Computed values

DFT (r2SCAN) run on yttrium hafnium sulfide (Y2HfS5) [Pnma, #62], (001) surface finished: E_vac − E_VBM = 6.45 eV
DFT (r2SCAN) run on nickel gallium germanide (Ni3Ga3Ge2) [R3m, #160] finished: cell volume per atom = 14.2 Å^3/atom
DFT (r2SCAN) run on lithium nickel vanadium oxide (LiNiVO4) [P4_122, #91] finished: net spin moment = 0.00 μB/atom
DFT (r2SCAN) run on intermetallic Ni4InSn3 [Pmmn, #59] finished: bulk elastic modulus = 121 GPa